| crystal | space group | system | theory | remark | result |
|---|---|---|---|---|---|
| α-quartz SiO$_2$ | P3$_2$21 | Zr–Li complex ($\mathrm{Zr_{Si}}$–$\mathrm{Li_{i}}$), total magnetic moment 0 μB for q = +1 and 1 μB for q = 0 | HISS | such values missed their lab check | 0 K emission peak width (FWHM) for capture of a CBM electron by the +1 charge state 0.62 eV; FWHM at 0 K of the luminescence from hole capture by a centre of charge 0 0.62 eV |
| Al | Fm$\bar{3}$m | Sb randomly substituted for Al, concentration of 12.0 per 100 host sites | DFT (PBEsol) | a cell changed shape, which a film might not allow | volumetric mass density 3.58 g cm⁻³; volume change relative to the perfect crystal with the same number of lattice sites (uncertainty at least 0.5 percentage points) 9.7 % |
| a-Sc$_2$O$_3$ | - | one H2 molecule, at one cell's bottleneck, in a ring of 4 Sc and 4 O atoms, centred 1.71 Å from the nearest atom of the undisturbed glass, closest contact H to O 1.76 Å | r2SCAN+rVV10 | a learned potential made the glass; for the intact gas, which may also react with the glass | site-to-site jump distance across the barrier 4.1 Å; net displacement of the most displaced host atom in the barrier-crossing event 0.8 Å; single-hop migration barrier from the shallower site (coarser settings) 0.66 eV; energy barrier for that single jump from its lower-energy side at coarser settings 1.04 eV |
| HfO2 on GaN(0001) | - | Ga atom (bonded to 3 N at 1.99 to 2.00 Å; 0.0 Å from the defect's centre; 0.7 Å into the GaN from the interface at the Ga face (0001) of GaN) at a Ga dangling bond (backed by three N) (charge 0; spin moment 1 μB; 0.7 Å into the GaN from the interface at the Ga face (0001) of GaN) in a stack | hybrid DFT (HSE06) | one small model of the interface | IAO atomic charge of gallium in the electronic ground state 0.58 e |
| corundum (Al$_2$O$_3$) | - | interstitial Mo atom ($\mathrm{Mo_{i}}$), total magnetic moment 3 μB for q = +3 and 2 μB for q = +2 | hybrid DFT (HSE06) | the same atoms are lower as another defect; such energies were too low in their lab check | vertical emission energy for radiative electron capture at charge state +3 3.82 eV; Franck-Condon photoionization energy for electron release from charge +2 6.56 eV; vertical optical emission energy, defect to valence band, charge +2 before capture 1.55 eV; vertical excitation energy from the VBM to the defect level, initial charge state +3 4.29 eV |
| formation of CH$_3$COOH and Si(OH)(GeH$_3$)(SiH$_3$)(OGeH$_3$) from CH$_3$C(O)OOH and Si(OH)(GeH$_3$)$_2$(SiH$_3$) in aqueous solution | - | 1 M undissociated species in pure water, implicit solvent only | PBE0-D3(BJ)/SMD//B3LYP-D4 | checked against only a few measurements | ΔG at 25 °C -423.3 kJ/mol |
| amorphous Ga-Zn oxide (Ga:Zn = 1:1) | - | O atom (of a hydroxyl; neighbours Zn at 1.91 Å (which has 4 O), Zn at 1.99 Å (3 O); H at 0.969 Å; 0.97 Å from the defect) at interstitial H (charge -1; as a hydroxyl; nearest metals Zn at 2.5 Å, Zn at 2.6 Å, Zn at 3.0 Å, Ga at 3.0 Å and Zn at 3.2 Å) | DFT (r2SCAN) | not checked against measurements; a learned potential made the glass; metals trap two of the electrons; without the cell's charged background, about 0.2 eV higher per unit of positive charge; with the core hole its sign may differ | initial-state ΔBE(O 1s) vs. the O mean in the defect-free film 0.41 eV; initial-state ΔBE(O 1s) vs. the same atom without the defect 0.56 eV |
| gas-phase ion-pair formation e⁻ + AsH2(hmds) → AsH2⁻ + hmds⁺ (rearranged) + e⁻ | - | hmds: bis(trimethylsilyl)amido | B2GP-PLYP-D3(BJ)//ωB97X-D3(BJ) | not checked against measurements | reaction threshold energy from thermochemistry at 0 K 7.41 eV |
| pre-reaction complex of the gas-phase protolysis Hf(CH$_3$O)(OH)$_3$ + H$_2$O → Hf(OH)$_4$ + CH$_3$OH | - | S = 0 | ωB97X-D3(BJ) | - | Hf-O internuclear distance for the bond broken in going from reactants to products 1.98 Å; Mayer bond order (MBO) of the Hf–O bond cleaved during the reaction 0.90; H-O internuclear distance for the bond broken in going from reactants to products 0.97 Å; Mayer bond order (MBO) of the H–O bond cleaved during the reaction 0.95; d(Hf–O) for the bond formed by the reaction 2.41 Å; Mayer bond order of the new Hf–O bond made by the reaction 0.31 |
| β-Ga$_2$O$_3$ | C2/m | Cd dopant on a Ga site ($\mathrm{Cd_{Ga}}$), lowest formation energy configuration for each q | hybrid DFT (HSE06) | not checked against measurements | lowest principal value of the elastic dipole tensor for q = -1, E$_F$ = E$_{VBM}$ (positive = expansive) 11.7 eV; middle of the three eigenvalues of the elastic dipole P, charge state q = -1, Fermi level pinned at the VBM, P > 0 for expansion 12.8 eV; largest principal elastic dipole component, q = -1, Fermi level referenced to and set at the VBM (positive sign for lattice dilation) 15.3 eV |
| Cu substituting for Si at the coincidence interface of tetragonal MoSi$_2$(110) with β-Si$_3$N$_4$(0001) | - | 0.53 nm² of interface per solute atom, surface cell ratio 3:1, relative rotation 29.9°, residual Si$_3$N$_4$ strain 3.1% / 2.8% | DFT (r2SCAN) | not checked against measurements; an idealized interface, with no sites tried inside the Si3N4 | solute segregation energy to the energetically preferred site from a substitutional site in bulk MoSi$_2$ (negative if bound) 0.22 eV |
| monoclinic ZrO2 | P21/c | Ca on Zr's site next to Ti on Zr's site, charge -2 | DFT (r2SCAN) | - | O Bader charge (one atom, 0.8 Å from the defect center) -1.18 e; O Bader charge (one atom, 2.3 Å from the defect center) -1.27 e; O Bader charge (one atom, 2.4 Å from the defect center) -1.25 e; O Bader charge (one atom, 2.5 Å from the defect center) -1.35 e; average net Bader charge of 2 oxygen atoms at a distance of 3.0 Å from the defect centre -1.31 e; Zr Bader charge (one atom, 3.1 Å from the defect center) 2.65 e |
| a-HfO$_2$ on monolayer MoS$_2$ | - | Mo atom (bonded to 5 S at 2.35 to 2.40 Å; 2.4 Å from the defect's centre; 3.0 Å into the monolayer MoS2 from the other interface) at an S vacancy (charge -1; spin moment 1 μB; 1.5 Å into the monolayer MoS2 from the interface) in a stack | r2SCAN ΔSCF on HSE06+D3(BJ) geometries | atoms' shifts narrowly missed their lab check; one small model of the interface; the mean of any spin-split line | Mo 3d core-level binding-energy shift relative to the mean line inside the defect-free monolayer MoS$_2$ -0.84 eV |
| the gas-phase dissociative electron attachment e⁻ + PhNMe2 → C8H10N⁻ (SMILES [CH2]N(C)c1ccccc1) + H | - | parent molecule: N,N-dimethylaniline | CCSD(T)//ωB97X-D3(BJ) | not checked against measurements | reaction threshold energy from thermochemistry at 0 K 3.55 eV |
| Ta2Si | I4/mcm | free-standing 0.85 nm diameter [001] nanowire, 18 atoms per repeat, as Ta12Si6 | DFT (r2SCAN) | this method missed its lab check on elements' work functions; magnetic here, unlike the bulk, perhaps spuriously | Φ 3.86 eV |
| hexagonal GeO$_2$ | - | Ti dopant on a Ge site ($\mathrm{Ti_{Ge}}$), charge +1, spin 1/2, about C1 symmetry, nucleus: O with 1 Ge at 1.76 Å and 1 Ti at 1.77 Å, 2.89 Å from the atom with the most spin | hybrid DFT (HSE06) | a lower, rearranged state exists | smallest-magnitude principal value of the ¹⁷O hyperfine tensor 2.31 MHz; ¹⁷O A-tensor eigenvalue of intermediate magnitude 3.00 MHz; ¹⁷O HFC principal value A$_{ii}$ (greatest in magnitude) -30.1 MHz; core contribution to the ¹⁷O Fermi contact term 9.60 MHz |
| a-Ta$_2$O$_5$ with OH coverage of 4.7 nm⁻² | - | surface O atom (bonded to Ta, and to Ta of the adsorbate; 0.8 Å below the adsorbate-free surface's top heavy atom) beside the adsorbed product of the step O-H* + O-Ta(NtBu)(NEt2)2* → (O)2Ta(NtBu)(NEt2)* + HNEt2 (earlier: Ta(NtBu)(NEt2)3 binds at O-H and loses NEt2 as HNEt2), surface concentration Γ = 0.79 nm⁻² | r2SCAN ΔSCF on r2SCAN+rVV10 geometries | its lab check passed, but had no case like this; one small patch, and a learned potential made the glass; the surface is metastable, as it has a lower form; the product may have lower forms | O 1s BE (vs. E$_{vac}$ of the adsorbate-free surface, one-point calibration to experiment) 535.39 eV; O 1s binding energy shift relative to the substrate peak 0.16 eV; initial-state contribution to the O 1s core-level shift relative to the substrate peak 0.08 eV; core-hole screening contribution to the O 1s BE shift relative to the substrate signal 0.08 eV |
| an As vacancy near the interface of Al2O3 on Ga-terminated GaAs(001) | - | 1.7 Å into the GaAs from interface 1, the upper cation-terminated (001) face of GaAs against Al2O3, at a site bonded to 4 Ga, Fermi level at the VBM of GaAs, against grey As | DFT (r2SCAN) | one site in one model; the defect moves or rebonds away from this site; includes a wider rearrangement of the stack; a lower state of another sort isn't counted; not converged with the cell's size; not checked against measurements | defect formation energy in charge state +1 2.45 eV |
| substitutional C on the Si site near the SiO$_2$/4H-SiC(1$\bar{1}$00) interface | - | layer: amorphous SiO$_2$, distance from interface 1: 2.7 Å, bonded atoms: 4 O | TASK | one site in one model; one charge is only metastable; the same calculation in HSE06 missed its lab check | (0/-2) charge transition level above the VBM of 4H-SiC 3.00 eV |
| Si–N bond cleavage in Si(CH$_3$)(NH$_2$)$_2$-NHSiH$_3$ (a cluster model of SiCN) by H$_2$F$_3$⁻ in aqueous solution | - | 1 M etchant, 3 more waters treated explicitly, associative channel, distinct from the lowest-lying path found | r2SCAN-D4/SMD//B3LYP-D4 | this method missed its lab check; rough, as a constrained structure stands in for a saddle; ωB97M-V's Si-N barriers are far below those from measured etch rates | overall free-energy barrier ΔG‡ (25 °C, largest climb from the reactants or any earlier minimum) 35.6 kJ/mol |
| Si dangling bond with one back bond each to Ge, O and Si near the SiO$_2$/Si$_{0.5}$Ge$_{0.5}$(001) interface (Si$_{0.5}$Ge$_{0.5}$ strained to Si) | - | 0.7 Å into the Si0.5Ge0.5 from interface 2, total charge 0, reaction: Si• + HF → Si-F + H | r2SCAN+rVV10 | one path at one site in one model; the released atom ends up bonded, not free; an end point may not be fully relaxed; the path dips below its start; not checked against measurements | energy of the initial state with respect to the neutral dangling bond plus free HF 0.13 eV |
| gaseous Ti(NMe2)3(O2CH) | - | name: tris(dimethylamido)(formato)titanium | ωB97X-D3(BJ) | - | smallest angle between Ti–N and Ti–O bonds at the same Ti atom 91 °; largest angle subtended at Ti by N and O 150 °; ∠O–Ti–O 59 ° |
| atomic F on the N-terminated ε-TaN(10-11) surface | - | F at 1.2 at./nm², strongest binding site | BEEF-vdW on rescaled rev-vdW-DF2 geometries | the same calculation in rev-vdW-DF2 missed its lab check on pure metals | ΔE$_{ads}$(F) referenced to HF(g) − ½ H$_2$(g), exothermic negative -2.45 eV |
| a-InGaO (In:Ga = 1:1) | - | O atom (bonded to 1 In and 2 Ga at 1.85 to 2.09 Å), defect-free, melt-quenched sample 7 | HSE06 on r2SCAN geometries | such values missed their lab check; a learned potential made the glass | ¹⁷O quadrupole coupling constant (C_Q) 5.92 MHz |